Simulation summary

Sr3InN in Pm-3m by r²SCAN+rVV10 -> plasma energy ħω_p 1.97 eV, rms Fermi velocity ⟨v_F²⟩^(1/2) 2.79 ×10⁵ m/s, interconnect figure of merit ρλ 38.1 ×10⁻¹⁶ Ω m²
rhombohedral Ti2Co3Ge2 in R3m by r2SCAN meta-GGA -> plasma energy ħω_p 1.70 eV, rms Fermi velocity ⟨v_F²⟩^(1/2) 1.64 ×10⁵ m/s, interconnect figure of merit ρλ 29.8 ×10⁻¹⁶ Ω m², minimum plasma energy ħω_p 1.68 eV, max. plasma freq. 1.71 eV, ρλ along the most favorable axis 29.4 ×10⁻¹⁶ Ω m²
Mg14CuAl in P-6m2 by r2SCAN meta-GGA -> plasma energy ħω_p 5.29 eV, rms Fermi velocity ⟨v_F²⟩^(1/2) 8.12 ×10⁵ m/s, interconnect figure of merit ρλ 15.3 ×10⁻¹⁶ Ω m², minimum plasma energy ħω_p 5.21 eV, max. plasma freq. 5.46 eV, ρλ along the most favorable axis 14.9 ×10⁻¹⁶ Ω m²
monoclinic ScHf2NbC4 in P2/m by r2SCAN meta-GGA -> plasma energy ħω_p 3.36 eV, rms Fermi velocity ⟨v_F²⟩^(1/2) 6.15 ×10⁵ m/s, interconnect figure of merit ρλ 27.8 ×10⁻¹⁶ Ω m², minimum plasma energy ħω_p 3.27 eV, max. plasma freq. 3.50 eV, ρλ along the most favorable axis 25.2 ×10⁻¹⁶ Ω m²
Sc2AuZn3 in Pmm2 by r2SCAN meta-GGA -> plasma energy ħω_p 4.37 eV, rms Fermi velocity ⟨v_F²⟩^(1/2) 5.08 ×10⁵ m/s, interconnect figure of merit ρλ 14.0 ×10⁻¹⁶ Ω m², minimum plasma energy ħω_p 3.29 eV, max. plasma freq. 5.79 eV, ρλ along the most favorable axis 8.49 ×10⁻¹⁶ Ω m²
tetragonal LaRuPF in P4/nmm by r2SCAN meta-GGA -> plasma energy ħω_p 2.54 eV, rms Fermi velocity ⟨v_F²⟩^(1/2) 2.83 ×10⁵ m/s, interconnect figure of merit ρλ 24.3 ×10⁻¹⁶ Ω m², minimum plasma energy ħω_p 1.14 eV, max. plasma freq. 3.00 eV, ρλ along the most favorable axis 18.2 ×10⁻¹⁶ Ω m²
La2Pt3AgGa4 in P-4m2 by r2SCAN meta-GGA -> plasma energy ħω_p 4.24 eV, rms Fermi velocity ⟨v_F²⟩^(1/2) 4.82 ×10⁵ m/s, interconnect figure of merit ρλ 13.9 ×10⁻¹⁶ Ω m², minimum plasma energy ħω_p 2.60 eV, max. plasma freq. 4.86 eV, ρλ along the most favorable axis 10.6 ×10⁻¹⁶ Ω m²
Ba2AgZn2Al in Ibam by r2SCAN meta-GGA -> plasma energy ħω_p 3.11 eV, rms Fermi velocity ⟨v_F²⟩^(1/2) 4.38 ×10⁵ m/s, interconnect figure of merit ρλ 23.5 ×10⁻¹⁶ Ω m², minimum plasma energy ħω_p 1.67 eV, max. plasma freq. 3.70 eV, ρλ along the most favorable axis 17.2 ×10⁻¹⁶ Ω m²